Computed values

Compound	Symmetry	System	Theory	Result	measured
hexagonal MgSc7	P-6m2	-1.2% biaxial strain in the (0001) plane	DFT (LDA)	a 6.332 angstrom; lattice parameter c 5.063 angstrom; ρ 3.202 g/cm³; mean distance to the closest neighbouring atom 3.117 angstrom; shortest Mg–neighbor distance in the first coordination shell 3.132 angstrom; first-shell Mg bond distance (max.) 3.166 angstrom	-
Pr2MnGe2	P4/mbm	-	DFT-PBE	a 7.252 angstrom; lattice parameter c 4.541 angstrom	-
δ-tungsten mononitride	P-6m2	-	DFT-PBE	a 2.864 angstrom; lattice parameter c 2.904 angstrom; ρ 15.92 g/cm³; mean distance to the closest neighbouring atom 2.201 angstrom	a = 2.9 Å (hP2), density = 15940 kg/m³ (hexagonal)
monoclinic Si2Sn	Cm	-	DFT-PBEsol	a 15.18 angstrom; unit-cell edge length b 4.088 angstrom; lattice parameter c 9.782 angstrom; ρ 3.980 g/cm³; mean distance to the closest neighbouring atom 2.431 angstrom; β angle of the conventional unit cell 106.0 degrees	-
monoclinic Co2GeSi	P2_1	-1.5% uniaxial strain along [001]	DFT-PBE	a 6.421 angstrom; unit-cell edge length b 4.552 angstrom; lattice parameter c 6.337 angstrom; ρ 7.839 g/cm³; mean distance to the closest neighbouring atom 2.331 angstrom; shortest Co–neighbor distance in the first coordination shell 2.283 angstrom	-
hexagonal O4TaW	P-6m2	+0.75% biaxial strain in the (0001) plane	rVV10	a 2.951 angstrom; lattice parameter c 9.779 angstrom; ρ 9.656 g/cm³; mean distance to the closest neighbouring atom 2.089 angstrom; shortest W–neighbor distance in the first coordination shell 2.093 angstrom; first-shell W bond distance (max.) 2.093 angstrom	-
monoclinic CO8Si3	C2/m	at 12 GPa	DFT-PBE	a 8.419 angstrom; unit-cell edge length b 5.117 angstrom; lattice parameter c 4.154 angstrom; ρ 4.164 g/cm³; mean distance to the closest neighbouring atom 1.659 angstrom; shortest Si–neighbor distance in the first coordination shell 1.695 angstrom	-
orthorhombic O6PbSrTiZr	Pmm2	-3% uniaxial strain along [001]	DFT-PBE	a 5.720 angstrom; unit-cell edge length b 5.745 angstrom; lattice parameter c 4.159 angstrom; ρ 6.438 g/cm³; mean distance to the closest neighbouring atom 2.077 angstrom; shortest Zr–neighbor distance in the first coordination shell 2.008 angstrom	-
orthorhombic CsHoMnSe3	Cmcm	-	DFT-PBE	a 4.201 angstrom; unit-cell edge length b 16.25 angstrom; lattice parameter c 11.04 angstrom	-
monoclinic C2Ge2Si3Sn	Pm	+0.8% biaxial strain in the (010) plane	DFT-r2SCAN	a 5.140 angstrom; unit-cell edge length b 3.581 angstrom; lattice parameter c 7.306 angstrom; ρ 4.597 g/cm³; mean distance to the closest neighbouring atom 2.052 angstrom; shortest Sn–neighbor distance in the first coordination shell 2.232 angstrom	-
HfNbCN	R3m	-	DFT-PBE	a 3.194 angstrom; lattice parameter c 15.74 angstrom; ρ 10.66 g/cm³; mean distance to the closest neighbouring atom 2.246 angstrom; shortest N–neighbor distance in the first coordination shell 2.282 angstrom; first-shell N bond distance (max.) 2.288 angstrom	-
hexagonal Nb4OP2	P-6m2	-	DFT-PBEsol	a 3.472 angstrom; lattice parameter c 10.30 angstrom; ρ 6.941 g/cm³; mean distance to the closest neighbouring atom 2.256 angstrom; shortest O–neighbor distance in the first coordination shell 2.005 angstrom; first-shell O bond distance (max.) 2.146 angstrom	-
MgCdZn2O4	Pm	-	DFT-PBE	a 5.402 angstrom; unit-cell edge length b 3.360 angstrom; lattice parameter c 5.903 angstrom; ρ 5.136 g/cm³; mean distance to the closest neighbouring atom 2.012 angstrom; β angle of the conventional unit cell 90.40 degrees	-
wurtzite aluminum phosphide	-	+1% biaxial strain in the (0001) plane	DFT-PBEsol	a 3.898 angstrom; lattice parameter c 6.304 angstrom; ρ 2.321 g/cm³; mean distance to the closest neighbouring atom 2.378 angstrom; shortest P–neighbor distance in the first coordination shell 2.378 angstrom; first-shell P bond distance (max.) 2.380 angstrom	unstrained AlP (cubic, F-43m): density = 2.4 g/cm³ (300 K)
hexagonal Li3Bi (lithium bismuthide)	P6_3/mmc	-0.8% uniaxial strain along [0001]	DFT-PBE	a 4.790 angstrom; lattice parameter c 8.442 angstrom; ρ 4.550 g/cm³; mean distance to the closest neighbouring atom 2.753 angstrom; shortest Li–neighbor distance in the first coordination shell 2.741 angstrom; first-shell Li bond distance (max.) 3.137 angstrom	unstrained Li3Bi (cubic, Fm-3m): density = 5.03 g/cm³ (X-ray)
CdCl2-type NiCl2	R-3m	+2% biaxial strain in the (0001) plane	r2SCAN+rVV10	a 3.513 angstrom; lattice parameter c 16.87 angstrom; ρ 3.579 g/cm³; mean distance to the closest neighbouring atom 2.406 angstrom; shortest Ni–neighbor distance in the first coordination shell 2.406 angstrom; first-shell Ni bond distance (max.) 2.406 angstrom	unstrained NiCl2 (R-3m): a = 3.47 Å, density = 3.544 g/cm³
Cu2ZnGeTe4	I-4	-	DFT-r2SCAN	a 6.023 angstrom; lattice parameter c 11.99 angstrom; ρ 5.921 g/cm³; mean distance to the closest neighbouring atom 2.580 angstrom; shortest Zn–neighbor distance in the first coordination shell 2.637 angstrom; first-shell Zn bond distance (max.) 2.637 angstrom	Cu2ZnGeTe4 (stannite, I-42m): density = 6.067 g/cm³ (300 K, X-ray)
orthorhombic FeMnNi2	Pmmm	-3.6% biaxial strain in the (001) plane	DFT-PBEsol	a 2.387 angstrom; unit-cell edge length b 3.407 angstrom; lattice parameter c 5.085 angstrom; ρ 9.162 g/cm³; mean distance to the closest neighbouring atom 2.387 angstrom; shortest Mn–neighbor distance in the first coordination shell 2.387 angstrom	-
hexagonal SnO2 (tin dioxide)	P6_222	at 6 GPa	DFT-PBE	a 5.289 angstrom; ρ 4.282 g/cm³; mean distance to the closest neighbouring atom 1.928 angstrom; average Sn-site bond length (4 nearest neighbors) 1.928 angstrom	SnO2 (cassiterite, P42/mnm) at ambient pressure: density = 7.02 g/cm³
monoclinic AlAs4Ga2In	Pm	-	DFT-PBE	a 7.169 angstrom; unit-cell edge length b 4.140 angstrom; lattice parameter c 7.174 angstrom; ρ 4.803 g/cm³; mean distance to the closest neighbouring atom 2.507 angstrom; β angle of the conventional unit cell 109.4 degrees	-
monoclinic AsCd2PTe6	Cm	+1.5% uniaxial strain along [010]	PBE+D3(BJ)	a 6.979 angstrom; unit-cell edge length b 12.34 angstrom; lattice parameter c 7.458 angstrom; ρ 5.932 g/cm³; mean distance to the closest neighbouring atom 2.595 angstrom; shortest Te–neighbor distance in the first coordination shell 2.451 angstrom	-
orthorhombic Ca3N4SrZn2	Amm2	+0.75% biaxial strain in the (001) plane	DFT-r2SCAN	a 5.211 angstrom; unit-cell edge length b 5.220 angstrom; lattice parameter c 12.58 angstrom; ρ 3.831 g/cm³; mean distance to the closest neighbouring atom 2.065 angstrom; shortest Sr–neighbor distance in the first coordination shell 2.510 angstrom	-
orthorhombic Al3As2BP2	Pmm2	-	DFT-PBE	a 3.765 angstrom; unit-cell edge length b 3.788 angstrom; lattice parameter c 11.04 angstrom; ρ 3.202 g/cm³; mean distance to the closest neighbouring atom 2.306 angstrom	-
hcp ruthenium	P6_3/mmc	-	DFT-r2SCAN	a 2.706 angstrom; lattice parameter c 4.271 angstrom; ρ 12.39 g/cm³; mean distance to the closest neighbouring atom 2.646 angstrom; shortest Ru–neighbor distance in the first coordination shell 2.646 angstrom; first-shell Ru bond distance (max.) 2.706 angstrom	a = 2.706 Å (close-packed hexagonal, 298 K), density = 12.2 g/cm³ (hexagonal close packed)